Simulation summary

pristine In–O bond near the a-Al2O3/bixbyite In2O3(001) interface, 0.6 Å into the bixbyite In2O3 from interface 2, total charge 0, reaction: In-O + H2 → In-H + H-O by r2SCAN+rVV10 (remark: one path at one site in one model; not checked against measurements) -> ΔEIS vs. neutral site + H2(g) 0.43 eV, transition-state energy relative to the isolated neutral site and gas-phase H2 1.80 eV
regular Si-O bond near the interface of Si4O5N2 on Si(001), 0.7 Å into the Si from interface 1, total charge 0, reaction: Si-O + HF → Si-F + H-O by HSE (remark: one path at one site in one model; not checked against measurements) -> ΔEIS vs. neutral site + HF(g) 0.52 eV, transition-state energy relative to the isolated neutral site and gas-phase HF 0.94 eV, EFS − E(site⁰) − E(HF, gas) -0.58 eV
gaseous BBr2Cl by ωB97X-D3(BJ) -> electric dipole magnitude 0.04 D
amorphous In-Ga-Zn oxide (In:Ga:Zn = 4:2:3), O atom (bonded to 2 In and 2 Ga; 2.98 Å from the defect) at an O vacancy (charge 0; the missing O was bonded to 1 In, 1 Ga and 1 Zn; nearest metals Ga at 1.5 Å, Zn at 1.6 Å, In at 2.1 Å, In at 3.2 Å and In at 3.4 Å) by LAK on r2SCAN geometries (remark: such values missed their lab check; a learned potential made the glass; the sign means little, as η is near 1) -> ¹⁷O C_Q 2.23 MHz
surface dissociation step CH3C(CH)NCCHN* + * → CH3C(C)NCCHN* + H* on Al/Co-terminated CoAl(110) by harmonic transition-state theory on r2SCAN+rVV10//rev-vdW-DF2 (remark: the same calculation in rev-vdW-DF2 missed its lab check on barriers; the energy of spin polarization is rev-vdW-DF2's; the slab's lower magnetic state isn't used) -> log10 of the forward rate coefficient in s⁻¹ at 200 °C 10.4, log10 of the forward rate coefficient in s⁻¹ at 300 °C 11.1, log10 of the forward rate coefficient in s⁻¹ at 400 °C 11.6
zinc-blende GaP (space group F-43m), F on P's site, charge +2, F relaxed off the site by r²SCAN -> off-center displacement of F 0.67 Å
gas-phase dissociative ionization e⁻ + iPrCpH → iPrCp + H⁺ + 2 e⁻, parent molecule: 1-isopropylcyclopentadiene by B2GP-PLYP-D3(BJ)//ωB97X-D3(BJ) (remark: this method's mean absolute error is over its lab check's limit) -> 0 K thermochemical threshold energy 16.94 eV
rutile TiO2 (space group P42/mnm), interstitial F by r²SCAN -> Bader charge of the F atom in charge state -1 -0.73 e
elementary step CH2NCCH* + * → CHCNCH* + H* on Ru(10-11) by r2SCAN+rVV10//rev-vdW-DF2 (remark: the same calculation in rev-vdW-DF2 missed its lab check) -> energy barrier for the surface reaction from the adsorbed initial state 0.72 eV, transition-state energy referenced to the vapour-phase reactant -4.31 eV
amorphous InGaZnO4 (a-InGaZnO4), O atom (bonded to 4 Zn; 3.64 Å from the defect) at interstitial H (charge -1; as H on metal; nearest metals Zn at 1.8 Å, In at 1.8 Å, In at 2.6 Å, In at 3.2 Å and Ga at 3.3 Å) by HSE06 on r2SCAN geometries (remark: such values missed their lab check; a learned potential made the glass; usually not the lowest form at this charge; includes a lasting rearrangement of the glass) -> ¹⁷O C_Q 3.16 MHz
Ni(CH2CHCH2)Cp adsorbed on Al/Ni-terminated NiAl(110) precovered with 3.2 I per nm², 0.94 nm² cell by RPBE//rev-vdW-DF2 (remark: the same calculation in rev-vdW-DF2 missed its lab check on clean surfaces) -> formation energy (against Ni(CH2CHCH2)Cp(g)) 0.34 eV, adsorption energy relative to that on the clean surface (positive = destabilized) 0.16 eV
annealed O adlayer on MnP-type RhSi(010), randomly deposited, areal density 15.6 atoms/nm², mean of 2 samples, 142 Å² surface cell by LAK + Boltzmann transport (remark: the same calculation in r2SCAN missed its lab check on pure metals) -> complement of the specularity parameter, 1 - p (0 for specular scattering) 0.896, excess resistivity × film thickness per surface, thick-film limit, mean over current directions 181.72 μΩ cm nm, resistivity increase due to surface scattering times film thickness, per surface, for thick films carrying current along [100] 317.43 μΩ cm nm, resistivity increase due to surface scattering times film thickness, per surface, for thick films carrying current along [001] 46.53 μΩ cm nm
β-Si3N4(0001) with 6.0 × 10¹⁴ NH2/cm² and 6.0 × 10¹⁴ NH/cm², etch step (*N)2(*NH)SiF + PF5(g) → (*N)2SiF2···*NH(PF4) (PF5 adding across the Si-N back bond (to *NH)), 1.50 nm² cell by RPBE//r2SCAN+rVV10 (remark: r2SCAN+rVV10 missed its lab check on barriers; a higher saddle may lie on the way; other bonds change too; the saddle covers only a later part of the step; the saddle covers only part of the step) -> Ea,rev 0.17 eV
3R-MoS2 (space group R3m), P on Mo's site, with the pure elements as reservoirs by r2SCAN+rVV10 with HSE06 band edges (remark: not checked against measurements) -> defect formation enthalpy with the Fermi energy at midgap 5.06 eV, thermodynamically stable charge state at EF = E_VBM + Eg/2 -1 e
Si(CH3)(CHCH2)(ads) → SiCH3(ads) + CH2CH(ads) on Cu(111) by rev-vdW-DF2 (remark: this method missed its lab check; the saddle has no imaginary mode on a rigid slab) -> energy barrier for the surface reaction from the adsorbed initial state 0.65 eV
solid Cd(C8H20N2)(hfac)2 (C8H20N2 has SMILES CCN(C)CCN(C)CC), molecular crystal, space group P21/c, 4 formula units per primitive cell, an ordered model of a disordered crystal by PBE0-D4//rev-vdW-DF2 (remark: the same calculation in rev-vdW-DF2 missed its lab check on differences between like compounds) -> magnitude of the static lattice energy (vibrations neglected) 114.3 kJ mol⁻¹, approximate solid-to-gas enthalpy change at 298 K (static energy change − 2RT) 109.4 kJ mol⁻¹, D4 London dispersion contribution to the sublimation energy (no vibrations) 117.1 kJ mol⁻¹
entrance-channel complex of the gas-phase TaBr5 + Al(C2H5)3 → Ta(C2H5)Br4 + Al(C2H5)2Br exchange reaction, singlet by PW6B95-D3(BJ)//ωB97X-D3(BJ) (remark: not checked against measurements) -> H − H(separated reactants) at 298 K -52.6 kJ mol⁻¹
clean Si(001)-(2×1) surface, reaction SiH3CH3(g) → SiH2CH3* + H* (dissociative adsorption; SiH2CH3 goes to the C atom and H to the Si atom) at the two atoms of one dimer (bare Si and bare C), 2.36 nm² cell by HSE06-D3(BJ)//r2SCAN+rVV10 (remark: r2SCAN+rVV10 missed its lab check on barriers) -> Ea from the adsorbed state 0.05 eV, TS energy vs. separated reactants -0.51 eV, Ea,rev 2.01 eV, overall activation energy, largest rise from any state to a later one 0.05 eV
gas-phase dissociative electron attachment e⁻ + AlH2(hmds) → AlH2 + hmds⁻, hmds: bis(trimethylsilyl)amido by PBE0-D3(BJ)//ωB97X-D3(BJ) (remark: not checked against measurements) -> 0 K thermochemical threshold energy 2.14 eV
gaseous Ge(C5Me5)2 by PBE0-D3(BJ) -> dipole moment of the molecule, μ 0.30 D, energy of the highest occupied molecular orbital -5.31 eV, calculated HOMO-LUMO energy gap 4.99 eV, ZPE 1160.4 kJ mol⁻¹, standard molar entropy S°_m(298 K) 725 J/(mol K), calculated harmonic wavenumber of the strongest IR absorption band 3034 cm⁻¹
rutile SnO2 (space group P42/mnm), vacancy of Sn next to interstitial H, charge -2, spin 1/2, about C1 symmetry, nucleus: Sn with 6 O at 1.95 to 2.09 Å, 4.74 Å from the atom with the most spin by DD-PBE0 on HSE06 geometries -> N↑ − N↓ in the atom's Voronoi cell 0.000 electrons
wurtzite AlN with Ca on 8.33% of the cation sites and V on 4.17% of the cation sites, stress-free, one quasi-random Al42Ca4V2N48 cell, uniform polarization reversal through the layered hexagonal structure by HSE06 on r2SCAN+rVV10 geometries -> calculated VBM–CBM gap (at the transition state) 1.7 eV
corundum (aluminum oxide), O-site P by DD-RSH-CAM (remark: the carriers may be the host's own; a charge may not be stable; this method missed its lab check) -> highest stable defect charge state 7 e
Ir(111) surface reaction cyclo[CH(O)CH2CH2CHCHCH2CH2CH]* → 1,5-cyclooctadiene* + O*, cod: 1,5-cyclooctadiene by r2SCAN+rVV10//rev-vdW-DF2 (remark: not checked against measurements) -> ΔE_rxn (species adsorbed separately) -0.24 eV